DFT results

| Formula | Symmetry | System | Method | Remark | Highest optical phonon frequency at Γ [cm⁻¹] |
|---|---|---|---|---|---|
| CuGeBiTe | R3m | - | DFT-PBEsol | without LO-TO splitting | 220 |
| BaOsO3 | Pm-3m | at 16 GPa | CHGNet 0.3.0 (machine-learned potential) | without LO-TO splitting | 585 |